B3LYP-D4/C-PCM with 12 explicit outer waters predicts that the aqueous [Au(C₃H₄N₂)₂]⁺ ion (linear, singlet, ligand bound by 2 ring N, protonated at ring N ×2; ligand, in any protonation state: pyrazole) has an average Au–N(ring) bond length of 2.027 Å, a number of H-bonds donated by the solute to the outer waters of 2 and a number of solute–outer water hydrogen bonds with the solute as acceptor of 0.00.